{"formula": "Ta₂NbW₅", "sg": "I4/mmm, tetragonal", "xc": "PET-MAD-S 1.6 (machine-learned potential)", "elastic stiffness constant C44 [GPa]": 88.66, "ν (Hill average)": 0.309, "longitudinal sound velocity vl (polycrystalline) [km/s]": 4.205, "aggregate shear-wave velocity VS [km/s]": 2.211, "elastic Debye temperature θD [K]": 288.3}
{"formula": "SrAg3Al2", "sg": "P6/mmm", "xc": "PET-OMAD-S (machine-learned potential)", "elastic stiffness constant C44 [GPa]": 38.78, "ν (Hill average)": 0.299}
{"formula": "Fr2KCl3", "sg": "P-3m1", "xc": "PET-MAD-S 1.6 (machine-learned potential)", "elastic stiffness constant C44 [GPa]": 8.30, "maximum zone-centre vibrational frequency of the computational cell [cm-1]": 162.7, "ν (Hill average)": 0.317, "longitudinal sound velocity vl (polycrystalline) [km/s]": 2.336, "aggregate shear-wave velocity VS [km/s]": 1.210, "elastic Debye temperature θD [K]": 118.1}
{"formula": "Hf₄TaN₄", "sg": "I4/m, tetragonal", "xc": "MACE-MPA-0 (machine-learned potential)", "elastic stiffness constant C44 [GPa]": 106.8, "ν (Hill average)": 0.304, "longitudinal sound velocity vl (polycrystalline) [km/s]": 5.291, "aggregate shear-wave velocity VS [km/s]": 2.809, "elastic Debye temperature θD [K]": 401.1}
{"formula": "LaIr₂Ga₂", "sg": "P4/nmm, tetragonal", "xc": "PET-OMAD-S (machine-learned potential)", "elastic stiffness constant C44 [GPa]": 13.78, "ν (Hill average)": 0.424, "longitudinal sound velocity vl (polycrystalline) [km/s]": 3.745, "aggregate shear-wave velocity VS [km/s]": 1.362, "elastic Debye temperature θD [K]": 174.0}
{"formula": "MgFe₆Ge₄", "sg": "R3̄m, rhombohedral", "xc": "MACE-MPA-0 (machine-learned potential)", "elastic stiffness constant C44 [GPa]": 28.76, "ν (Hill average)": 0.345, "longitudinal sound velocity vl (polycrystalline) [km/s]": 4.853, "aggregate shear-wave velocity VS [km/s]": 2.361, "elastic Debye temperature θD [K]": 333.1}
{"formula": "MnFe2CoNi2", "sg": "P4mm", "xc": "MEAM (force field)", "elastic stiffness constant C44 [GPa]": 81.15, "ν (Hill average)": 0.342, "longitudinal sound velocity vl (polycrystalline) [km/s]": 5.676, "aggregate shear-wave velocity VS [km/s]": 2.779, "elastic Debye temperature θD [K]": 411.6}
{"formula": "Fe₃Pt₂Ni", "sg": "P4/mmm, tetragonal", "xc": "PET-OMat-S (machine-learned potential)", "elastic stiffness constant C44 [GPa]": 109.5, "ν (Hill average)": 0.175, "longitudinal sound velocity vl (polycrystalline) [km/s]": 4.087, "aggregate shear-wave velocity VS [km/s]": 2.565, "elastic Debye temperature θD [K]": 356.6}